compound, space group, system, functional, remark, result
In3GaPSb3, Pmm2, +0.75% (001) biaxial strain, r2SCAN+D3(BJ)-ATM, -, volume 30.9 Å³ per atom
Cu2InGaTe4, I-4, -, SevenNet-l3i5 (machine-learned potential), -, volume 29.7 Å³ per atom
Ca2Mg4SbBi3, P3m1, -, PET-OMAD-S (machine-learned potential), without LO-TO splitting, highest zone-center phonon 237 cm⁻¹
YCd2InO5, P63/mmc, -, PBEsol, -, elastic constant C13 95.38 GPa; elastic constant C33 185.3 GPa; elastic constant C44 26.07 GPa; Poisson's ratio (Hill average) 0.381; longitudinal speed of sound in a polycrystal 5.310 km/s; transverse speed of sound in a polycrystal 2.328 km/s
scandium aluminate perovskite, Pnma, +1.2% (001) biaxial strain, PBE, -, static dielectric constant 20.6
Pb2AlTaO6, P4/mmm, -, PBE0, -, theoretical smallest direct gap 3.270 eV
Ni3PdGeSi3, Pm, -, PET-OMat-S (machine-learned potential), -, bulk modulus 149 GPa
WMoS4, -, "sheet, +1% biaxial strain in its plane", HSE06@PBE, -, theoretical band gap 2.08 eV